{"compound": "a parallel bilayer of GaSe-type AlSe sliding from AbbA BccB to AbbA CaaC stacking", "system": "sites lettered from the bottom, anions in capitals", "method": "LDA", "remark": "the same calculation in r2SCAN+rVV10 missed its lab check", "width of a shear domain wall (Frenkel-Kontorova model) [nm]": 4.48}